{"formula": "α-cristobalite SiO2(101) with 4.9 Q3 silanols per nm²", "case": "etch step (*O)3Si(OH) + HF(g) + NH3(g) → (*O)3SiF + H2O(g) + NH3(g) (HF replacing OH, with NH3 as the proton's relay), 1.63 nm² surface cell", "xc": "ωB97M-V//r2SCAN+rVV10", "remark": "r2SCAN+rVV10 missed its lab check on barriers; a higher saddle may lie on the way; other bonds change too; the saddle covers only a later part of the step", "activation energy from the adsorbed state [eV]": 1.00, "overall activation energy with desorption included, taken as the largest climb from any state to a later one [eV]": 1.26}